DFT results

DyH2 (space group Fm-3m) was studied in r2SCAN, where its density equals 7.86 g/cm3 and its Fermi-level density of states equals 0.209 per eV per atom. When it is measured, the density is 7.76 g/cm³ (fluorite).

Within r2SCAN, Na2 Se3 Sn1 (space group P2₁/c, monoclinic) is found to have a density of 3.93 g/cm3, a ΔE vs. competing phases of 13 meV/atom and an E_coh per atom of 3.10 eV/atom. In experiments on Na2 Se3 Sn1 (orthorhombic), the density is 3.86 g/cm³ (single crystal, calculated from X-ray cell).